| Crystal | Symmetry | System | Theory | Remark | Result | experimental value |
|---|---|---|---|---|---|---|
| In₄GaAs₃Sb₂ | Cm | (010) surface plane, 8.7 Å film | PBEsol+D3(BJ) | doubtful: it includes the strain energy of another functional's geometry | surface energy 0.73 J/m2 | - |
| IrGa₂ | P6̄2m | - | r2SCAN+SOC | - | density of states within about 0.2 eV of the Fermi level 0.270 states/eV per atom | - |
| Mn₅Fe₂ | C2/c | - | TM | - | density of states within about 0.4 eV of the Fermi level 1.226 states/eV per atom | - |
| V₂Ir₃Zn | P4/mmm | (101) surface plane, 10.7 Å film | OFR2 | - | work function 4.36 eV | - |
| PtSi₂ | Pnnm | (001) surface plane, 12.5 Å film | r²SCAN | - | mean distance to the nearest neighbour 2.384 Å; distance between the film's outermost nuclei 11.30 Å; shortest distance between two atoms 2.348 Å | - |
| LiNbO3-type ZnTiO₃ | R3c | Ru_Zn defect, 1 in 8 | HSE06 | - | calculated widest gap near the Fermi level 2.763 eV; calculated gap between filled and empty levels 2.763 eV | undoped ZnTiO3 (R-3): band gap 3.06 eV |
| CaMgZn2Al2 | P-3m1 | neutral Zn vacancy, 36-atom cell, from the pure elements | PBEsol | - | defect formation energy 1.22 eV | - |
| SrInP | P3m1 | neutral Sr vacancy, 27-atom cell | r²SCAN | doubtful | net spin moment of the cell 0.250 μB; largest spin moment on one atom 0.030 μB | - |